Simulation summary

the reaction Ni(Me-amd)2* + H* → Ni(Me-amd)* + HMe-amd* on Ni-terminated δ-Ni2Si(100) (axes b < a < c), HMe-amd: N,N'-dimethylacetamidine, Me-amd: N,N'-dimethylacetamidinate | rev-vdW-DF2 (remark: the saddle is only one stage's, and another may be higher; the barrier may be far too high, as the path may not begin at the reactant's lowest pose; DFT didn't follow the whole path) | Ni–N distance in the transition state, breaking bond: 1.96 Å | transition-state N–H distance for the bond being formed: 1.43 Å | imaginary frequency of the transition state (magnitude, rigid slab): 919 cm^-1 | q_Bader(ads) at the TS: -0.40 e | ZPE difference between transition state and initial state: -0.05 eV